First-principles data

* Mg₂Sc₂AlGaO₈ (Pm): LDA electron effective mass m* 0.46 m_e